DFT results

Compound & System & Functional & Remark & Initial-state O 1s binding-energy shift (relative to its element's mean in the defect-free film) [eV] & Initial-state O 1s binding-energy shift (relative to the same atom without the defect) [eV] \\
\hline
amorphous In-Ga oxide (In:Ga = 1:5) & O atom (bonded to 1 In and 2 Ga; 3.52 Å from the defect) at interstitial H (charge +1; as a hydroxyl; nearest metals Ga at 2.3 Å, Ga at 2.5 Å, In at 2.5 Å, Ga at 2.6 Å and Ga at 3.0 Å) & r²SCAN & not checked against measurements; a learned potential made the glass; without the cell's charged background, about 0.2 eV higher per unit of positive charge; with the core hole its sign may differ & -0.14 & -0.10 \\
amorphous ternary oxide containing gallium and zinc in a mole ratio of 5 to 1 & O atom (bonded to 2 Ga and 1 Zn; 2.70 Å from the defect) at interstitial H (charge +1; as a hydroxyl; nearest metals Ga at 2.3 Å, Ga at 2.8 Å, Ga at 2.9 Å, Zn at 2.9 Å and Ga at 3.1 Å) & r²SCAN & not checked against measurements; a learned potential made the glass; without the cell's charged background, about 0.2 eV higher per unit of positive charge; with the core hole its sign may differ & -0.20 & 0.10 \\
In-Ga-Zn oxide (amorphous, 3:1:2 metal atomic ratio) & O atom (bonded to 4 In; 3.18 Å from the defect) at interstitial H (charge -1; as a hydroxyl; nearest metals Zn at 2.6 Å, In at 2.8 Å, Ga at 2.8 Å, In at 2.8 Å and Zn at 2.9 Å) & r²SCAN & not checked against measurements; a learned potential made the glass; it may ionize in a larger cell; metals trap two of the electrons, and in HSE06 such forms are almost never as stable as charge +1; without the cell's charged background, about 0.2 eV higher per unit of positive charge; with the core hole its sign may differ & 0.03 & 0.06 \\
In$_2$O$_3$ in the amorphous phase & O atom (bonded to 4 In; 2.76 Å from the defect) at interstitial H (charge -1; as a hydroxyl; nearest metals In at 2.4 Å, In at 2.5 Å, In at 2.7 Å, In at 2.9 Å and In at 2.9 Å) & r²SCAN & not checked against measurements; a learned potential made the glass; it may ionize in a larger cell; metals trap two of the electrons, and in HSE06 such forms are almost never as stable as charge +1; includes a lasting rearrangement of the glass; without the cell's charged background, about 0.2 eV higher per unit of positive charge; with the core hole its sign may differ & 0.21 & 0.06 \\
amorphous InGaZnO$_4$ with a low mass density of 5.24 g cm⁻³ & O atom (bonded to 1 In, 1 Ga and 1 Zn; 2.77 Å from the defect) at an O vacancy (charge +2; the missing O was bonded to 1 In and 2 Ga; nearest metals Ga at 2.0 Å, In at 2.6 Å, Zn at 2.8 Å, Ga at 2.8 Å and Ga at 3.2 Å) & r²SCAN & not checked against measurements; a learned potential made the glass; includes a lasting rearrangement of the glass; without the cell's charged background, about 0.2 eV higher per unit of positive charge; with the core hole its sign may differ & 0.06 & 0.23 \\
In-Ga-Zn oxide (amorphous, 2:1:2 metal atomic ratio) & O atom (bonded to 2 In and 1 Ga; 3.55 Å from the defect) at interstitial H (charge +1; as a hydroxyl; nearest metals Ga at 2.5 Å, Ga at 2.5 Å, Zn at 2.6 Å, In at 2.7 Å and In at 2.7 Å) & r²SCAN & not checked against measurements; a learned potential made the glass; includes a lasting rearrangement of the glass; without the cell's charged background, about 0.2 eV higher per unit of positive charge; with the core hole its sign may differ & -0.28 & 0.12 \\
In-Ga-Zn oxide (amorphous, 3:2:1 metal atomic ratio) & O atom (bonded to 3 In and 2 Zn; 3.43 Å from the defect) at interstitial H (charge +1; as a hydroxyl; nearest metals Ga at 2.4 Å, Zn at 2.7 Å, In at 2.7 Å, Ga at 2.8 Å and In at 3.2 Å) & r²SCAN & not checked against measurements; a learned potential made the glass; without the cell's charged background, about 0.2 eV higher per unit of positive charge; with the core hole its sign may differ & -0.43 & 0.00 \\
In-Ga-Zn oxide (amorphous, 1:4:1 metal atomic ratio) & O atom (bonded to 3 Ga and 1 Zn; 2.92 Å from the defect) at interstitial H (charge +1; as a hydroxyl; nearest metals Zn at 2.5 Å, Ga at 2.5 Å, Ga at 2.6 Å, Zn at 2.6 Å and Ga at 2.7 Å) & r²SCAN & not checked against measurements; a learned potential made the glass; without the cell's charged background, about 0.2 eV higher per unit of positive charge; with the core hole its sign may differ & -0.12 & -0.03 \\